Computed values

galena (lead monosulfide) (space group No. 225), Al_Pb center; r2SCAN+rVV10; d_min(Al–S), q = +1 2.27 Å; Al dopant offset from the lattice site at q = +1 0.64 Å